DFT results

InGaZnO4 (P2/m), F on O's site next to interstitial H, an ordered alloy by DFT-r2SCAN (remark: at or just beyond a band edge in HSE06) -> (2+/0) defect level above the top of the valence band 2.19 eV
baddeleyite (zirconium(IV) oxide), nitrogen–lanthanum complex (N<sub>O</sub>–La<sub>Zr</sub>) by PBE0 (remark: the host may rearrange around La_Zr–N_O(+5); La_Zr–N_O(+5) may not be converged; the host may rearrange around La_Zr–N_O(+4)) -> (5+/4+) defect level above the top of the valence band 1.19 eV
Nd1 S2 Tl1 (R-3m), missing sulfur atom (v<sub>S</sub>) by r²SCAN+rVV10 with HSE06 band edges (remark: 4f levels left out) -> (2+/+) defect level above the top of the valence band 0.95 eV, (2+/+) defect level below the bottom of the conduction band 1.21 eV, (+/0) defect level above the top of the valence band 1.34 eV, (+/0) defect level below the bottom of the conduction band 0.82 eV
Be1 Cd3 Te4 (I-42m), substitutional iodine impurity at the tellurium site (I<sub>Te</sub>) by DFT-HSE06 -> (+/0) defect level above the top of the valence band 2.05 eV, (+/0) defect level below the bottom of the conduction band 0.02 eV